DFT results

| compound | space group | system | method | remark | result |
|---|---|---|---|---|---|
| polar orthorhombic (Pca21) ZrO2 with Y on 6.25% of the cation sites, Ge on 3.12% of the cation sites and compensating vacancies on 1.56% of the O sites | - | stress-free, one quasi-random Zr29Y2GeO63 cell, single domain, axis 1 the long one and 3 along the polarization as counted from fluorite | PBEsol | not checked against measurements | elastic constant C11 311 GPa; elastic constant C22 364 GPa; elastic constant C33 362 GPa; elastic constant C23 124 GPa; elastic constant C13 103 GPa; elastic constant C12 131 GPa |
| gaseous P(OMe) | - | name: methoxophosphorus | ωB97M-V//ωB97X-D3(BJ) | not checked against measurements | ionization energy without geometry relaxation 8.14 eV; adiabatic IE 7.79 eV; vertical electron affinity 0.57 eV; adiabatic EA 0.70 eV; VDE (anion) 0.79 eV |
| Al diffusion along the Σ17 (410)[001] symmetric tilt grain boundary in fcc Cu | - | - | PBEsol | the same calculation in r2SCAN missed its lab check | energy penalty for substitutional occupancy by Al relative to its most stable state there 0.00 eV; relative stability of the Al_Cu–V_Cu pair (energy above the most stable Al state there) 0.42 eV; energy difference between the Al interstitial or interstitialcy and the most stable state of Al there 0.30 eV |
| 2H-WS2 (P63/mmc) doped on the S site to As/(As + S) = 6.25% (2.3×10²¹ cm⁻³) | - | layered bulk, neutral dopants in a periodic supercell, undoped r2SCAN+rVV10 lattice parameters, without SOC | r²SCAN on r²SCAN+rVV10 geometries | not checked against measurements | free-hole count per dopant 1 |
| gaseous CuClBr | - | name: bromochlorocopper | ωB97M-V//ωB97X-D3(BJ) | not checked against measurements; the double hybrid and the other functionals disagree | vertical electron affinity 4.15 eV; adiabatic EA 4.20 eV; VDE (anion) 4.34 eV |
| Sn in bcc Mo at the Σ = 3 symmetric tilt boundary, GB plane (111), rotation axis [1-10] | - | 0.69 nm² per solute atom | r2SCAN | not checked against measurements | free-surface segregation energy, ΔE_seg^FS, relative to substitutional solute in bulk Mo, for the lowest-energy site on either fracture surface (negative = segregation favored) -2.53 eV |
| non-crystalline In-Ga oxide of metal composition In:Ga = 1:5 | - | O atom (bonded to 3 Ga at 1.86 to 1.89 Å), quenched, defect-free, sample ID 2 | r2SCAN | such values missed their lab check; a learned potential made the glass | ¹⁷O quadrupolar coupling constant C_Q 4.99 MHz; asymmetry η_Q of the quadrupole coupling tensor 0.49 |
| RuAl | Pm-3m | free-standing 0.49 nm diameter [110] nanowire, 6 atoms per repeat, as Al3Ru3, 300 K, current along the wire | r2SCAN | not checked against measurements; partly reconstructed from the ideal cut; magnetic here, unlike the bulk, perhaps spuriously; functionals differ widely on its moments; its moments gain little, and may vanish with more k-points | ballistic Landauer conductance 1.20 G₀; area-normalized ballistic conductance 0.492 ×10¹⁵ S/m²; ballistic conductance per area normalized to the bulk value 0.361; fraction of bulk conductivity at the same constant scattering time 0.234; majority-spin ballistic conductance fraction G_maj/(G_maj + G_min) 42 % |